With HSEsol, we obtain for the (010) facet of RhAsTe [Pca2_1] (slab thickness = 12.3 Å) a calculated minimum direct band gap of 0.949 eV.
Calculations on the (100) facet of WSi2C3 [I-4m2] (slab thickness = 9.3 Å) with PBEsol yield a mean density of states in a window of roughly ±0.2 eV centred on EF of 0.314 states/eV per atom.
With r2SCAN, we obtain for a neutral O vacancy (site 1 of 3) in Li2FeAlO4 [Pmn21] (32-atom cell) a total spin magnetic moment of the cell of 18 μB and a largest local magnetic moment (spin contribution) of 3.977 μB.
Calculations on P substituting for Bi (site 2 of 2) in BaBiO3 [R3] (1 in 8) with HSE06 yield an average bond length at the dopant site (6 nearest neighbors) of 1.753 Å and a ΔV/V (per-atom volumes) of -5.278 %.
Calculations on YBiSe [P4/nmm] with PBEsol (remark: doubtful) yield a mean density of states in a window of roughly ±0.2 eV centred on EF of 0.057 states/eV per atom.
With r2SCAN, we obtain for a neutral B-site vacancy (site 2 of 2) in Al3B2As5 [R3m] (70-atom host supercell) (remark: doubtful: the cells may differ in a second way, such as a distortion that only some of them made, so their differences needn't come from the stated change) a calculated maximum gap around the Fermi energy of 0.344 eV.
Calculations on Mo8NiCr7B8 [Cm] with HISS yield a mean density of states in a window of roughly ±0.4 eV centred on EF of 0.430 states/eV per atom.
With HSE06, we obtain for Al6Ag6YLa2 [Fmmm] an enthalpy of formation of -0.35 eV/atom.
With rVV10, we obtain for ScOI [C2/m] a me* of 1.59 m_e.
With r²SCAN+rVV10, we obtain for substitutional Zn (site 1 of 3) in open-framework Si (Si24) (1/60 substitution) (remark: doubtful) a substitution energy E_sub of 2.00 eV.
Calculations on a neutral S vacancy (next to 2 Mo and 1 V) in V2ReMoS8 [Pmm2] (24-atom cell) with HSE06 yield a mean density of states in a window of roughly ±0.4 eV centred on EF of 0.091 states/eV per atom, a spin polarization ratio near the Fermi energy of -45.66 %, a total spin magnetic moment of the cell of 1.969 μB and a largest local magnetic moment (spin contribution) of 1.125 μB.
With r2SCAN, we obtain for AlGa2NiRu2Ti2Hf [Amm2] a ρ of 8.579 g/cc, a mean nearest-neighbour distance of 2.532 Å, a cell length a of 3.144 Å, a lattice constant b of 12.35 Å, a c of 6.993 Å and an average distance from Ti to its 13 nearest neighbors of 2.854 Å.
With PBEsol, we obtain for a Si-for-Sn substitution in SnCuPdSc [F-43m] (1/8 substitution) a substitution energy E_sub of 0.05 eV.
Calculations on Al3RhRu2 [P4/mmm] with PBEsol yield an enthalpy of formation of -0.80 eV/atom.
Calculations on a Sn-for-Cd substitution in CdBa2 [I4/mmm] (1/9 substitution) with PET-OMat-S (machine-learned potential) yield a substitution energy E_sub of -0.83 eV.
Calculations on SnCd4S5 [I4/mmm] with r2SCAN yield a mean density of states in a window of roughly ±0.4 eV centred on EF of 0.087 states/eV per atom.